Calculated properties

crystal, symmetry, system, method, result
Cs2S3, Cmc21, "As substituting for S (7-fold site), 16.7% As", PBEsol0, calculated gap between filled and empty levels 2.003 eV; net spin moment of the cell 1 μB; largest spin moment on one atom 0.303 μB
Cd6Se5Te, P1, "neutral Se vacancy (site 5 of 5), 24-atom cell", HSE06@PBE, calculated widest gap near the Fermi level 1.378 eV; calculated gap between filled and empty levels 1.378 eV
InTe, I4/mcm, "Se substituting for Te, under +1% of biaxial strain in the (001) plane, 1 in 16", GGA-PBEsol, lattice constant a 8.416 Å; lattice constant c 6.969 Å; mean distance from the doped site to its 2 nearest neighbours 2.635 Å; change in volume per atom -0.417 %
Na4Mg4Sb3P, Cm, -, GGA-PBEsol, bulk modulus 21 GPa
LaSe, -, "(001) film, about 9 Å thick, with Lu for the outermost La", GGA-PBE, mean distance to the nearest neighbour 2.869 Å; height between the outermost atoms 6.272 Å; distance from a replaced site to the nearest atom of the rest of the film 2.662 Å
BiSbI6, R3, -, PBE+D3(BJ), formation energy -0.73 eV per atom
rock salt NbC, Fm-3m, -, GGA-PBE, density of states within about 0.2 eV of the Fermi level 0.356 states/eV per atom; mean Fermi velocity 8.302 10⁵ m/s
PbSn4Te5, I4/mmm, "(110)-oriented surface, 6.4 Å thick layer", SCAN, calculated band gap 0.64 eV